At the DFT (r2SCAN) level, HfO2 (space group #14) (baddeleyite form, lattice parameters a < b < c, monoclinic angle β = 100°, under (110)[00-1] shear stress only) shows a frequency of the softest zone-centre optical mode under 10.5% shear strain (negative values denote imaginary modes) of 2.75 THz.

At the hybrid DFT (HSE06) level, a substitutional nitrogen impurity neighboring a substitutional nitrogen impurity (N_C–N_C) in diamond (C) (energetically preferred configuration in each charge state) shows a lowest diagonal component of the elastic dipole tensor in its principal axes, for charge state +1 and a Fermi level at the valence band edge (positive if it swells the crystal) of -5.8 eV, a middle eigenvalue of the elastic dipole tensor, charge state +1, EF at the valence band maximum (positive for lattice expansion) of -5.8 eV and a largest principal elastic dipole component, q = +1, Fermi level referenced to and set at the VBM (positive sign for lattice dilation) of 19.1 eV.

At the HSE06 ΔSCF on r2SCAN+rVV10 geometries level, a C atom (bonded to 3 H and N; one of 2 alike) of intact adsorbed SiMe3(NMe2) on amorphous SiO2 after drying, with 1.4 free OH/nm² and exposed, strained Si centers (adsorbate coverage of 0.69 per nm²) (remark: its lab check passed, but had no case like this; one small patch, and a learned potential made the glass; the surface is metastable, as it has a lower form) shows a C 1s binding energy (referenced to the vacuum level of the adsorbate-free surface, calibrated to one measured line) of 291.98 eV.

According to r2SCAN+rVV10, free-standing SnO2 in the rutile structure (P42/mnm, (101) slab, thickness = 6 cation layers) (2 N substituted for 3 O, 1× per 27 Å² surface cell on each side) (remark: not checked against measurements) has a specific surface energy (mean of both faces, relative to the crystal and free NH3 and H2O at 0 K) of 4.47 J/m2, an energy relative to the bulk rutile (P42/mnm) phase and free NH3 and H2O at 0 K of 1263.2 meV per cation, a reaction energy per 3 O replaced by 2 N in the bare film, consuming NH3 and releasing H2O (negative if favorable) of 4.301 eV, a magnitude of the vacuum-level offset between the two faces of 0.00 eV and a ΔIP vs. bare film (bulk VBM reference, mean of both surfaces) of -0.65 eV.

According to ωB97M-V//r2SCAN+rVV10, HfCl4 adsorbed on a full inhibitor layer of HCOOH (bound by HCOOH + NH2* → CHO2* + NH3; 4.3 per nm²), less one molecule per cell, on a-Si3N4 with 4.3 NH2/nm² and 4.3 NH/nm² (simulation cell cross-section 1.16 nm²) (remark: not checked against measurements; one patch of a glass that a learned potential made; the slab has a lower form) has a molecular adsorption energy, E(surface + molecule) − E(surface) − E(molecule) of -1.67 eV.

At the r2SCAN+rVV10 on rescaled rev-vdW-DF2 geometries level, substitutional F at a site 2.4 Å below the Al(111) surface (relaxed F position: off-site) (remark: the same calculation in rev-vdW-DF2 missed its lab check on pure metals; metastable, as the impurity lies lower away from the site) shows a formation energy of substitutional F on the Al site relative to HF(g) − 1/2 H2(g) and Al(s) of 0.10 eV and an energy of segregation from the corresponding site 4.7 Å deep to this site (negative if favorable) of -0.18 eV.

According to DD-PBE0, the F_O defect in a-In-Ga-Zn-O with a cation ratio of In:Ga:Zn = 1:3:2 (O site coordinated by one Ga (1.85 Å), two In (2.06, 2.12 Å) and one Zn (2.47 Å) in the pristine host) (remark: a learned potential made the glass; not checked against measurements; one site in one model) has a ΔE_rxn of O vacancy filling (½F2 reference, charge 0 → +1, EF = EC, negative when favored) of -3.13 eV and a ΔE_rxn of O vacancy filling (½F2 reference, charge +2 → +1, EF = EC, negative when favored) of -5.30 eV.

According to r2SCAN-D4/SMD//B3LYP-D4, the aqueous silicon nitride etch step in which water breaks the Si-N bond of the model cluster Si(OH)3-N(SiH3)2 with the help of ethylene diamine (3 added explicit waters, c(etchant) = 1 mol/L, along the associative path) (remark: this method missed its lab check; in ωB97M-V/SMD it lies below a neighboring minimum, so is no barrier from that side) has a Gibbs energy ΔG at 25 °C of transition state 3 (silicon–nitrogen bond cleavage accompanied by hydrogen transfer) referenced to infinitely separated reactants of 47.8 kJ mol⁻¹.

According to DD-PBE0 on HSE06 geometries, Ga on As's site in zinc-blende GaAs (space group F-43m) (charge +1, spin 3/2, about Td symmetry, nucleus: Ga with 3 As at 2.44 Å and 1 Ga at 2.56 Å, 2.56 Å from the atom with the most spin, mean of 4 alike) (remark: the ground state is unsure) has a Voronoi atomic spin population ρ of 0.189 electrons.

According to r2SCAN+rVV10, monoclinic (P21/c) HfO2 with Al on 6.25% of the cation sites and compensating vacancies on 1.56% of the O sites (clamped to the polar phase's (001) plane at -2% biaxial strain, in its own lowest orientation, one quasi-random Hf30Al2O63 cell) (remark: not checked against measurements) has a pseudocubic lattice parameter, shortest axis of 4.898 angstrom, a median of the three pseudocubic lattice parameters of 5.118 angstrom and a length of the longest pseudocubic cell edge of 5.320 angstrom.

According to ωB97M-V//ωB97X-D3(BJ), the gas-phase reaction PtBr2(CO)2⁻ → PtBr(CO)2⁻ + Br (remark: not checked against measurements) has a dissociation energy (T = 0 K) of 1.70 eV.

At the ωB97M-V//ωB97X-D3(BJ) level, the gas-phase dissociation TeH(OEt)⁻ → TeH + OEt⁻ (remark: not checked against measurements) shows a dissociation energy (T = 0 K) of 1.12 eV.

According to PBEsol ΔSCF on r2SCAN geometries, an oxygen divacancy (v_O–v_O) in ZnGaInO4 (space group #10) (Ga and Zn ordered in rows, charge +2, on the O site with 1 Zn at 1.98 Å and 3 In at 2.15 to 2.17 Å, atom: O with 2 Ga at 1.89 to 1.93 Å and 2 Zn at 2.04 to 2.09 Å, 4.3 Å from the defect) (remark: such values missed their lab check) has a ΔEB(O 1s) relative to the same site in the perfect lattice of 0.94 eV and an O 1s core-level binding energy shift relative to the average over O sites in the perfect crystal of 1.21 eV.

According to r2SCAN+rVV10, a surface Si atom (bonded to 3 Si, and to Si of the adsorbate; 0.2 Å below the adsorbate-free surface's top heavy atom) beside the adsorbed product of the step SiMe3(NMe2) → SiMe3* + NMe2* on bare Si(100), with buckled dimers (p(2×2)) (coverage 0.85 per nm²) (remark: the product may have lower forms) has a d_min(Si–Si) of 2.36 angstrom, a largest bond length d(Si–Si) of 2.44 angstrom and a bond distance r(Si–Si) to the adsorbate of 2.36 angstrom.

At the ωB97X-D3(BJ) level, the product complex of the gas-phase ligand exchange MoF6 + AlH(CH3)2 → MoHF5 + Al(CH3)2F (singlet) shows a d(Mo–F) for the bond broken by the reaction of 4.41 angstrom, a Mo-F Mayer bond order (bond broken by the reaction) of 0.00, a d(Al–H) for the bond broken by the reaction of 3.88 angstrom, an Al-H Mayer bond order (bond broken by the reaction) of 0.00, a separation of the molybdenum and hydrogen atoms between which the reaction forms a bond of 1.63 angstrom and a Mayer bond order of the Mo–H bond formed in the reaction of 0.87.

At the harmonic transition-state theory on optB88-vdW//rev-vdW-DF2 level, transfer of one I atom from adsorbed cyclo[CH(SiI2)CHCHCHCH] to the surface, giving cyclo[CH(SiI)CHCHCHCH]*, on the silicon-terminated (10-12) facet of TaSi2 (remark: the same calculation in rev-vdW-DF2 missed its lab check on barriers; the surface itself rearranges) shows a log10(k1/s⁻¹), forward step, T = 200 °C of 10.2, a log10(k1/s⁻¹), forward step, T = 300 °C of 10.6, a log10(k1/s⁻¹), forward step, T = 400 °C of 10.9 and a 300 °C reverse rate constant per site at unit coverages, log10(k/s⁻¹) of 7.1.

According to r2SCAN+rVV10, an 8-layer stack of WSe2 in AbA BcB CaC AbA BcB CaC AbA BcB stacking (sites lettered from the bottom, anions in capitals) has a vdW gap d_vdW between layers 1 and 2 from the bottom (atomic plane to atomic plane) of 3.280 angstrom, a vdW gap d_vdW between layers 2 and 3 from the bottom (atomic plane to atomic plane) of 3.271 angstrom, a vdW gap d_vdW between layers 3 and 4 from the bottom (atomic plane to atomic plane) of 3.268 angstrom, a vdW gap d_vdW between layers 4 and 5 from the bottom (atomic plane to atomic plane) of 3.268 angstrom, a vdW gap d_vdW between layers 5 and 6 from the bottom (atomic plane to atomic plane) of 3.268 angstrom and a vdW gap d_vdW between layers 6 and 7 from the bottom (atomic plane to atomic plane) of 3.271 angstrom.

According to ωB97X-D3(BJ), gaseous SO2F⁺ (singlet, cation of: fluorodioxosulfur) has an energy of zero-point vibrations of 0.329 eV.

At the ωB97M-V//ωB97X-D3(BJ) level, the gas-phase dissociation Ni(C2H4)(CO)2 → Ni(CO)2 + C2H4 (remark: not checked against measurements) shows a BDE(0 K) of 1.36 eV.

At the ωB97X-D3(BJ) level, gaseous IrF2 (name: iridium difluoride) shows a harmonic vibrational frequency of mode 1 of 4 (ascending order) of 172 1/cm, a harmonic vibrational frequency of mode 2 of 4 (ascending order) of 174 1/cm, a harmonic vibrational frequency of mode 3 of 4 (ascending order) of 683 1/cm and a harmonic vibrational frequency of mode 4 of 4 (ascending order) of 691 1/cm.

According to transition-state theory on rev-vdW-DF2//r2SCAN+rVV10, the reaction SiMe3(NMe2) → SiMe3* + NMe2* (with further changes of bonds; SiMe3(NMe2) = (dimethylamino)trimethylsilane) on Co(0001), with a full layer of H in fcc hollows (0.84 nm² cell, gas at 10 Pa) (remark: this method missed its lab check on sticking probabilities; another reaction may be faster; with estimated vibrations) has a log10 of the rate constant from the adsorbed state in s⁻¹ at 250 °C of -12.3.

At the LC-ωPBE-D3(BJ)/SMD//B3LYP-D4 level, the aqueous cleavage of the Si-Si bond of SiH2-SiH2 in the ring SiH2(SiH2)4 (a cluster model of amorphous silicon) by F⁻ (3 added explicit waters, c(etchant) = 1 mol/L, along the associative path) (remark: this method missed its lab check) shows an overall free-energy barrier ΔG‡ (25 °C, largest climb from the reactants or any earlier minimum) of 99.0 kJ mol⁻¹ and a log10 of the Eyring rate constant per bond (s⁻¹) at 25 °C and 1 M etchant of -4.6.

At the rev-vdW-DF2//r2SCAN+rVV10 level, the etch step HBr(g) → Br (on 1 Ge) + H (on 1 O) (HBr splitting its H-Br bond, starting over Ge and O) on pristine (110) facet of rutile-phase GeO2 (supercell cross-section 1.07 nm²) (remark: not checked against measurements; sensitive to the slab's thickness) shows a reaction energy from separated reactants to product of -1.71 eV.

At the HSE06 on r2SCAN+rVV10 geometries level, a free-standing (11-20) film of 8 cation layers cut from hexagonal (P-3m1) La2O3 (orientation given in the axes of a 3.9 × 3.9 × 6.1 Å cell, both faces clean) (remark: not checked against measurements; the k-mesh can miss a band edge) shows a two-surface average ionization energy (IE) of 4.66 eV, an electron affinity averaged over both surfaces of 0.86 eV and a calculated band gap (counting any surface states) of 3.79 eV.

At the RPBE on rescaled r2SCAN geometries level, a free-standing [001] nanowire (d = 0.48 nm) of Ni2Si (space group #62) (12 atoms/cell, cell formula Ni8Si4) (remark: not checked against measurements) shows a per-atom excess energy E_exc vs. bulk (0 K) of 1.061 eV per atom and an excess energy normalized by the nominal surface area at 0 K of 1.85 J/m2.

At the rev-vdW-DF2 level, Zn(N(CH3)2)(C2H5) adsorbed on W(110) (remark: this method missed its lab check on binding energies; some starts fell apart, so it may be short-lived) shows a harmonic ΔG_ads at 200 °C, 10 Pa of -1.38 eV, a harmonic ΔG_ads at 300 °C, 10 Pa of -1.09 eV and a harmonic ΔG_ads at 400 °C, 10 Pa of -0.82 eV.

According to DFT-PBEsol, Ti-doped t-Hf0.5Zr0.5O2 (P42/nmc, 12.5% Ti on cation sites) (epitaxially strained to the (001) plane of the polar phase at 0% biaxial strain, in its own lowest-energy orientation, single Hf14Zr14Ti4O64 SQS) (remark: not checked against measurements; the tetragonal cell is distorted, and is tetragonal only on average) has an average ion-clamped dielectric constant ε∞ of 5.49.

According to ωB97M-V//ωB97X-D3(BJ), the gas-phase dissociative ionization e⁻ + Al(allyl)Me2 → Al(allyl)Me + CH3⁺ + 2 e⁻ (remark: not checked against measurements) has a 0 K thermochemical threshold energy of 13.25 eV.

According to RPBE//rev-vdW-DF2, the surface reaction MoF2* + H* → MoF* + HF* on the Si-terminated (112) surface of tetragonal MoSi2 (remark: the surface itself rearranges) has a barrier height from the separately adsorbed reactants of 0.37 eV.

According to r2SCAN + T-matrix and Boltzmann transport, the carbon interstitial (C_i) in MgO (space group #225) (defect conc. 1E20/cm³, zero charge, 2 unpaired e⁻) (remark: this method missed its lab check; leaves out scattering by the defect's spin or reorientation) has a mean phonon-defect scattering rate τ⁻¹ at 2 THz from the force-constant perturbation VK alone of 7.0 ns⁻¹, a mean phonon-defect scattering rate τ⁻¹ at 3 THz from the force-constant perturbation VK alone of 46 ns⁻¹, a mean phonon-defect scattering rate τ⁻¹ at 4 THz from the force-constant perturbation VK alone of 150 ns⁻¹, a mean phonon-defect scattering rate τ⁻¹ at 6 THz from the force-constant perturbation VK alone of 180 ns⁻¹, a mean phonon-defect scattering rate τ⁻¹ at 8 THz from the force-constant perturbation VK alone of 220 ns⁻¹ and a mean phonon-defect scattering rate τ⁻¹ at 12 THz from the force-constant perturbation VK alone of 220 ns⁻¹.

According to HSE06 on r2SCAN geometries, an O atom (neighbours Ga at 1.82 Å (which has 3 O), Zn at 1.87 Å (4 O), Zn at 1.95 Å (4 O); 3.23 Å from the defect) at an O vacancy holding one H (charge 0; as H on metal; the missing O was bonded to 1 Ga and 3 Zn; nearest metals Zn at 1.8 Å, Ga at 1.8 Å, Zn at 2.9 Å, Zn at 3.4 Å and Zn at 3.4 Å) in amorphous InGaZnO_x (In/Ga/Zn molar ratio 1/1/2) (remark: not checked against measurements; a learned potential made the glass; this form is never the stable one in HSE06) has an isotropic hyperfine interaction constant of the ¹⁷O nucleus of -45.3 MHz, a smallest-magnitude principal value of the ¹⁷O hyperfine tensor of -27.7 MHz, a principal value of A(¹⁷O) with the second-largest magnitude of -28.3 MHz and a principal ¹⁷O hyperfine coupling constant of largest magnitude of -79.8 MHz.

At the scalar-relativistic PBE0 level, the isolated neutral Sc–Ru diatomic system (lowest state identified, atoms colliding head-on, vs. initial relative kinetic energy) (remark: not checked against measurements) shows a turning-point distance for a collision energy of 1 eV of 1.530 angstrom, a turning-point distance for a collision energy of 3 eV of 1.481 angstrom, a turning-point distance for a collision energy of 10 eV of 1.373 angstrom, a turning-point distance for a collision energy of 30 eV of 1.218 angstrom, a turning-point distance for a collision energy of 100 eV of 1.002 angstrom and a turning-point distance for a collision energy of 300 eV of 0.799 angstrom.